Calculated properties

- 4H-SiC [P6_3mc, no. 186], F_C, 4H structure, off-center F_C(h) with charge -1 at 1 × 10²⁰ cm⁻³, phonon scattering by carriers excluded, direction-averaged: r2SCAN + T-matrix and Boltzmann transport (remark: this method missed its lab check on dopants that give free carriers; the defect's scattering is probably a little low) κ_lat at 300 K with boundary scattering (L = 20 nm) 22.6 W/(m K), κ_lat at 300 K with boundary scattering (L = 100 nm) 43.4 W/(m K), κ_lat at 300 K with boundary scattering (L = 1000 nm) 73.2 W/(m K)